We ran GW (G₀W₀@r²SCAN) on stannite Ag2CdSnSe4 (+1.5% biaxial strain in the (110) plane) and found that its calculated minimum direct energy gap is 0.452 eV.
When NaLiNb2O4 (P-6m2) (2 + 2 superlattice) is calculated with DFT-r2SCAN, the average volume per atom is 10.2 Å³ per atom.